r2SCAN meta-GGA gives hcp-Ru STGB (101̄1)[12̄10] with Ga solute (most energetically favourable site, 1 impurity atom per 0.66 nm²) a shortest Ga-Ru distance from the solute of 2.55 Å, a Bader charge of the Ga solute of 0.39 e and a gallium solute atomic volume from Voronoi analysis of 13.3 Å^3.